Computed values

[r²SCAN ΔSCF on r²SCAN+rVV10 geometries] (-111)-oriented monoclinic HfO2 after surface hydroxylation (2.3 × 10¹⁴ terminal and 2.3 × 10¹⁴ bridging OH groups/cm²), Hf atom (in Br2Hf; bonded to 2 Br, and to 3 O of the surface) of the adsorbed product of the step O-H* + O-HfBr3* → (O)2HfBr2* + HBr (earlier: HfBr4 binds at O-H and loses Br as HBr), coverage 0.76 per nm² (remark: not checked against measurements; the product may have lower forms; less sure for a transition metal in a compound): shift in Hf 4f7/2 core ionisation energy relative to hafnium attached to 4 Br in HfBr4 gas = -2.64 eV, Hf 4f7/2 initial-state shift vs. Hf bound to 4 Br in HfBr4(g) = -1.84 eV, electronic relaxation part of the hafnium 4f7/2 XPS shift, referenced to Hf attached to 4 Br in HfBr4 vapour = -0.80 eV
[r²SCAN+rVV10] TiO2 (anatase, 8 f.u.) with Ti partially replaced by 1 B and 1 Ta, lowest arrangement found, stress-free, space group P1, the ideal anatase cell's axes a ≤ b (remark: not checked against measurements): a = 3.788 Å, lattice parameter b = 3.797 Å, cell length c = 9.489 Å, formula unit volume V_fu = 34.10 Å^3, largest deviation of α, β or γ from 90° = 1.5 degrees
[r²SCAN+rVV10] TiO2 (anatase, 8 f.u.) with Ti partially replaced by 1 Dy and 1 Ta, lowest arrangement found, stress-free, space group P1 (remark: not checked against measurements; 4f levels left out): fractional contribution of oxygen to the valence band edge = 0.97, CBM Ti fraction = 0.92, CBM Ta fraction = 0.05
[rev-vdW-DF2] CH2C(CH2)N on Cu(111) (remark: this method missed its lab check): ΔE_form with CH4, NH3 and H2 gases as the energy reference = 4.66 eV
[RPBE on rescaled PBEsol geometries] cobalt aluminide (Pm-3m, #221), freestanding (100) thin film (t = 0.42 nm), 3 atomic layers, both faces Al-terminated, 300 K, current along [010] (remark: not checked against measurements): width-normalized ballistic conductance at ΔE_F = -0.2 eV = 4.77 G₀/nm, width-normalized ballistic conductance at ΔE_F = -0.1 eV = 5.03 G₀/nm, width-normalized ballistic conductance at ΔE_F = +0.1 eV = 6.19 G₀/nm, width-normalized ballistic conductance at ΔE_F = +0.2 eV = 6.70 G₀/nm
[ωB97M-V//ωB97X-D3(BJ)] the gas-phase dissociation Hf(NH2)(NMe2)2⁺ → Hf(NH2)(NMe2)⁺ + NMe2 (remark: not checked against measurements): 0 K dissociation energy = 4.39 eV
[DFT (r2SCAN)] non-crystalline Ga-Zn oxide of metal composition Ga:Zn = 5:1, O atom (bonded to 3 Ga; 2.73 Å from the defect) at an O vacancy (charge 0; the missing O was bonded to 3 Ga; nearest metals Ga at 1.6 Å, Ga at 1.6 Å, Ga at 2.3 Å, Ga at 3.3 Å and Ga at 3.7 Å) (remark: such values missed their lab check; a learned potential made the glass): ¹⁷O quadrupole coupling C_Q (eQV_zz/h) = 5.80 MHz, electric field gradient asymmetry parameter = 0.30
[DFT (PBEsol)] amorphous Al2O3 surface carrying 7.2 × 10¹⁴ OH/cm², band of the bend of OH bonded to three Al (the lower in wavenumber of 2 such; one mode per cell), 1.1 nm² cell (remark: not checked against measurements; one small patch, and a learned potential made the glass): I_IR per cell (E ⊥ surface) = 11 km/mol
[hybrid DFT (HSE06)] V2GaC (P6_3/mmc, #194) (remark: not checked against measurements; this method has a lower state, which isn't used): ρ₀λ product along a (constant mean free path approximation) = 9.98 ×10⁻¹⁶ Ω m², ρ₀λ product along c (constant mean free path approximation) = 20.7 ×10⁻¹⁶ Ω m², direction-averaged ρ₀λ product (constant mean free path approximation) = 12.1 ×10⁻¹⁶ Ω m²
[r²SCAN ΔSCF on r²SCAN+rVV10 geometries] (101)-oriented α-cristobalite SiO2 with a single-silanol surface concentration of 4.9 × 10¹⁴ cm⁻², Hf atom (in HfI3; bonded to 3 I, and to 2 O of the surface) of the adsorbed product of the step O-H* + HfI4 → O-HfI3* + HI, coverage 0.61 per nm² (remark: not checked against measurements; the product may have lower forms; less sure for a transition metal in a compound): shift in Hf 4f7/2 core ionisation energy relative to hafnium attached to 4 I in HfI4 gas = -0.44 eV, Hf 4f7/2 initial-state shift vs. Hf bound to 4 I in HfI4(g) = -0.16 eV, electronic relaxation part of the hafnium 4f7/2 XPS shift, referenced to Hf attached to 4 I in HfI4 vapour = -0.28 eV
[LAK on r²SCAN geometries] amorphous InGaZnO4 of low density (4.75 g/cm³), O atom (bonded to 2 In and 1 Ga; 2.77 Å from the defect) at interstitial H (charge -1; as a hydroxyl; nearest metals Zn at 2.4 Å, In at 2.6 Å, In at 2.6 Å, In at 2.9 Å and Zn at 3.2 Å) (remark: such values missed their lab check; a learned potential made the glass; it may ionize in a larger cell; metals trap two of the electrons, and in HSE06 such forms are almost never as stable as charge +1): ¹⁷O quadrupole coupling C_Q (eQV_zz/h) = 4.93 MHz
[r²SCAN+rVV10 on rescaled PBEsol geometries] WSi2, step along [3-31] on the (110) surface, C11b structure, unreconstructed, one layer high, from the vicinal (2 1 -3) surface with terraces 3.4 Å wide (remark: this method missed its lab check): E_step per period along the step = 1389 meV, step energy per unit length = 177.1 meV/Å
[RPBE//r²SCAN+rVV10] bare Co(0001), reaction SiMe2(NMe2)2 → C6H17N2Si* + H* (by C-H scission; SiMe2(NMe2)2 = bis(dimethylamino)dimethylsilane), 0.84 nm² cell (remark: not checked against measurements): reaction energy from the separated reactants to the adsorbed products, with the surface annealed = 1.26 eV
[RPBE ΔSCF on r²SCAN+rVV10 geometries] pristine molybdenum (110) substrate, N atom (bonded to 2 C and Ti, and to Mo of the surface; one of 3 alike) of intact adsorbed Ti(NMe2)4, coverage 0.89 per nm² (remark: its lab check passed, but had no case like this): binding energy E_b of the nitrogen 1s level with respect to the Fermi energy after calibration to one experimental line = 398.64 eV
[DD-r²SCAN] gallium arsenide, Pt atom occupying a Ga lattice site, net spin 0 μB at charge -1 and 1 μB at charge -2 (remark: the spin is unsure; a lower electronic state was found; other motions may carry the capture; the carrier changes its orbital on the way; such barriers missed their lab check, and real ones can be far lower): activation barrier for capture of a hole at charge -2, Marcus model = 1.10 eV
[HSE06 on r²SCAN+rVV10 geometries] 180° wall between polar domains on the (10-10) plane of wurtzite SiC, the zigzag inversion boundary IDB*, at +4% biaxial strain across the polar axis (remark: not checked against measurements; small changes of the gap are unreliable): calculated band-gap energy (of a single domain, on the supercell's k-mesh) = 3.12 eV, calculated band-gap energy (with the walls, on the supercell's k-mesh) = 3.01 eV, valence band maximum relative to that of a single domain = 0.09 eV, E_c − E_c(single domain) = -0.02 eV
[ωB97M-V/SMD//B3LYP-D4] Si–Si bond scission by aqueous HF2⁻ in Si(SiH3)(SnH3)(OH)-SiH3 (SiGeSn cluster model), 3 further explicit waters, etchant at 1 mol/L, associative path (remark: this method missed its lab check): electronic energy ΔE of the prereaction complex referenced to the free reactants = -45.3 kJ/mol, electronic energy of the Si–F bond-forming first transition state with respect to the separated reactants = -10.0 kJ/mol, E_elec rel. to isolated reactants (INT, adduct) = -40.7 kJ/mol, electronic energy of the second transition state relative to the separated reactants (Si-Si breaks and 2 H transfers) = 33.1 kJ/mol, E_el(product complex) − E_el(separated reactants) = -144.4 kJ/mol
[PBEsol on r²SCAN+rVV10 geometries] Sc-substituted perovskite SrTiO3 (1 Sc_Ti + 1 H_i per 4 f.u.), lowest arrangement found, stress-free, space group P1, pseudocubic axes a ≤ b ≤ c (remark: not checked against measurements): average BEC of H along a = 1.27 e, site-averaged b-axis Born effective charge of hydrogen = 0.29 e, average Born effective charge of H along the c axis = 0.31 e
[DFT (r2SCAN)] ruthenium (P6_3/mmc, #194), Ni substituting for Ru at the I2 intrinsic stacking fault on (0001): Bader charge of Ni at the site nearest the fault plane = 0.02 e, nearest-neighbor distance of Ni on the site nearest the fault plane = 2.633 Å, net atomic charge of Ni from Bader analysis, far from the fault = 0.02 e, nearest-neighbor distance of Ni far from the fault = 2.629 Å, ΔV_rel at a site remote from the fault plane = -2.3 Å^3
[HSE06 on r²SCAN geometries] amorphous multicomponent oxide with In, Ga and Zn cations in a mole ratio of 1:1:2, O atom (bonded to 3 In at 2.06 to 2.13 Å), defect-free, quenched sample 1 (remark: such values missed their lab check; a learned potential made the glass): ¹⁷O quadrupole coupling C_Q (eQV_zz/h) = 4.46 MHz
[r²SCAN+rVV10] Ge(100)-(2×1) surface made up of H–Ge–Ge–OH dimers with all OH groups on one side of the row, band of the Ge-O stretch of OH bonded to Ge (2 modes per cell) at the reacting site after the step O-H* + SiMe3(NMe2) → O-SiMe3* + HNMe2, 1.3 nm² cell (remark: not checked against measurements; this method's intensities are noisy on Si and Ge, and weak ones by twofold or more; the product may have lower forms): I_IR per cell (E ⊥ surface) = 37 km/mol
[r²SCAN+rVV10] a free-standing (-101) film of 8 cation layers cut from monoclinic (P21/c) ZrO2, 2×1 cell, bare (remark: the same calculation in HSE06 missed its lab check; the k-mesh can miss a band edge): E_vac − E_VBM(bulk) averaged over both surfaces = 6.68 eV
[DFT (PBEsol)] (111)-stacked superlattice of perovskite-structured SrTiO3 and CaTiO3, 3 and 1 cation planes in turn, stress-free, space group R3, pseudocubic axes a ≤ b ≤ c (remark: the same calculation in PBEsol on the r2SCAN+rVV10 structure missed its lab check): ε_∞,aa = 6.03, ε_∞ along b = 6.03, clamped-ion dielectric constant in the c direction = 6.06
[optB88-vdW//rev-vdW-DF2] RhCp(CO)2 adsorbed on Rh(111) precovered with 12.7 H per nm², 1.57 nm² cell (remark: the same calculation in rev-vdW-DF2 missed its lab check on clean surfaces; it may split as it lands): change in adsorption energy relative to the clean surface (positive = weaker binding) = 0.59 eV